{"formula": "AlSi", "sg": "R-3m, #166", "xc": "r2SCAN meta-GGA", "formation energy [eV per atom]": 0.2}
{"formula": "Sc2Mg2Te5", "sg": "C2/m, #12", "xc": "r²SCAN+rVV10", "density [g/cm³]": 5.03, "energy above competing phases [meV/atom]": 33, "cohesive energy [eV/atom]": 3.96}
{"formula": "GaCuO3", "sg": "Pna21, #33", "xc": "r2SCAN meta-GGA", "largest atomic moment [μB]": 0.90, "magnetisation [T]": 0.00}
{"formula": "Cs10MnGa9O24H4", "sg": "P1, #1", "xc": "DD-RSH-CAM with spin-orbit coupling", "computed excess of the least direct gap over the band gap by DD-RSH-CAM [eV]": 0.00}
{"formula": "NaScC2O6", "sg": "R-3, #148", "xc": "r2SCAN meta-GGA", "bulk modulus [GPa]": 61}
{"formula": "CoRuAs4", "sg": "P2/m", "case": "double counting: fixed, bands: pbesol, kelvin: 600", "xc": "PBEsol+DMFT at 600 K with a fixed double counting, paramagnetic", "paramagnet's gap by DMFT [eV]": 0.0, "mass enhancement by DMFT": 1.24, "electronic heat capacity coefficient γ by DMFT, per formula unit [mJ/(mol K²)]": 3.2, "paramagnet's largest lasting local moment along one axis by DMFT [μB]": 0.16, "largest instantaneous local moment along one axis by DMFT [μB]": 1.43}
{"formula": "FeRuIrAl", "sg": "P4mm", "xc": "r2SCAN meta-GGA", "remark": "the magnetic order is undecided", "largest atomic moment [μB]": 3.36, "magnetisation [T]": 0.94, "size of the spin polarisation at Fermi level [%]": 66, "lead of parallel spins over the best other order [meV per magnetic atom]": 1}
{"formula": "ZrCO4", "sg": "C2", "xc": "r²SCAN+rVV10", "computed least direct gap [eV]": 3.18}